## VTaNaO5 (C2/c)
r2SCAN+U results
quadrupole coupling size (Ta): 1256 MHz
highest NQR line (Ta): 268 MHz
field gradient Vzz (V): -4.67 ×10²¹ V/m²
field gradient's asymmetry (V): 0.12
quadrupole coupling size (V): 5.88 MHz
highest NQR line (V): 1.26 MHz

## Pd3NiTi2ZrAs4 (Pm)
r2SCAN meta-GGA results
quadrupole coupling size (Ni): 3.79 MHz
highest NQR line (Ni): 1.91 MHz

## SnScSr (P4/nmm)
r2SCAN meta-GGA results
quadrupole coupling size (Sc): 5.13 MHz
highest NQR line (Sc): 1.10 MHz
field gradient Vzz (Sn): 3.74 ×10²¹ V/m²
field gradient's asymmetry (Sn): 0.00

## C15H16N2OS (P2_1)
r2SCAN+rVV10 results
quadrupole coupling size (S): 34.0 MHz
highest NQR line (S): 18.7 MHz

## ZrMnSe4 (C2/m)
r2SCAN+rVV10 results
quadrupole coupling size (Zr): 10.4 MHz
highest NQR line (Zr): 3.09 MHz

## HfGeTe3 (Pnma)
r2SCAN+rVV10 results
quadrupole coupling size (Ge): 14.5 MHz
highest NQR line (Ge): 2.31 MHz

## InLaTe2 (R3m)
r2SCAN+rVV10 results
quadrupole coupling size (In): 50.8 MHz
highest NQR line (In): 8.46 MHz

## MnCa2SrCl8 (P2/m)
r2SCAN+U+rVV10 results
quadrupole coupling size (Ca): 0.634 MHz
highest NQR line (Ca): 0.124 MHz
field gradient Vzz (Mn): 1.44 ×10²¹ V/m²
field gradient's asymmetry (Mn): 0.07
quadrupole coupling size (Mn): 11.5 MHz
highest NQR line (Mn): 3.43 MHz

## NpMnCsS3 (P2_1/m)
r2SCAN+rVV10 results
quadrupole coupling size (Mn): 26.2 MHz
highest NQR line (Mn): 7.17 MHz

## InAc2SbO7 (Imma)
r2SCAN meta-GGA results
quadrupole coupling size (Sb): 170 MHz
highest NQR line (Sb): 50.7 MHz

## Ni9MoTi2 (P4/mmm)
r2SCAN meta-GGA results
quadrupole coupling size (Mo): 1.16 MHz
highest NQR line (Mo): 0.348 MHz

## ZnIr4La2Ge3 (P-4m2)
r2SCAN meta-GGA results
quadrupole coupling size (Zn): 3.43 MHz
highest NQR line (Zn): 1.03 MHz